Calculated properties

r²SCAN with semicore states gives an O atom (bonded to 1 Ga and 2 Zn at 1.80 to 1.98 Å) in amorphous indium gallium zinc oxide with an atomic ratio of In:Ga:Zn = 1:3:2 (quenched, defect-free, sample ID 8) (remark: such values missed their lab check; a learned potential made the glass) a nuclear quadrupole coupling constant C_Q of ¹⁷O of 4.50 MHz. rev-vdW-DF2 predicts that the hydrogen atom adsorbed on the (10-11) surface of ruthenium (least strongly bound atom of the H adlayer (10.6 nm⁻², 7 per cell), lowest-energy site, other adatoms remaining on the surface) has a h_H above the clean-surface top atomic plane of 0.94 Å, a nearest-neighbor H–Ru distance of 1.88 Å, a nearest-neighbor H–H distance between this atom and the rest of the layer of 2.74 Å and an AIM atomic charge q_H of -0.21 e.